DFT results

LAK with a full core hole on r2SCAN geometries gives an O atom (neighbours Ga at 1.83 Å (which has 4 O), Ga at 1.86 Å (3 O), Zn at 1.97 Å (4 O); 3.02 Å from the defect) at an O vacancy (charge 0; the missing O was bonded to 1 In, 1 Ga and 1 Zn; nearest metals Zn at 1.3 Å, Ga at 2.0 Å, In at 2.4 Å, Ga at 3.2 Å and Ga at 3.5 Å) in a-InGaZnO4 (cooling rate 270 K/ps) (1 eV broadening, energy scale calibrated to ZnO's measured peak) (remark: not checked against measurements; a learned potential made the glass) a peak cross-section of the O K-edge absorption (1st of 2 peaks) of 0.95 Mb and a peak cross-section of the O K-edge absorption (2nd of 2 peaks) of 1.07 Mb. transition-state theory on r2SCAN on r2SCAN+rVV10 geometries gives one N2 molecule in porous organosilicate glass (SiCOH) with a CH3:Si ratio of 2:3 (Si27C18O45H54 model) (remark: not checked against measurements; the glass is a bond-switching model; may be far too high, as there is hardly a barrier; uncertain by an order of magnitude or more; a real film may be far more permeable; in some cells a lower path may be missing, or the top is approximate, as no saddle converged, or what the saddle joins is unconfirmed) a log10 of the permeability in mol/(m s Pa) (dilute gas, 25 °C, median over 5 cells) of -13.2, a log10 of the permeability in mol/(m s Pa) (dilute gas, 200 °C, median over 5 cells) of -13.0 and a log10 of the permeability in mol/(m s Pa) (dilute gas, 400 °C, median over 5 cells) of -12.9.